{"formula": "monoclinic HfO2", "sg": "P21/c", "case": "zirconium-copper pair (Zr_{Hf}–Cu_{i}), charge +2, spin 1/2, about C1 symmetry", "xc": "PBEsol on HSE06 geometries", "net spin on all the Cu atoms [electrons]": 0.51, "net spin on all the Hf atoms [electrons]": -0.01, "net spin on all the O atoms [electrons]": 0.49, "net spin on all the Zr atoms [electrons]": 0.00}